First-principles data

Q: What does HSE06 give for intermetallic Mo7Ni (space group Im-3m) (remark: without LO-TO splitting)?
A: The highest phonon wavenumber at q = 0 (without LO–TO splitting) is 278 cm-1.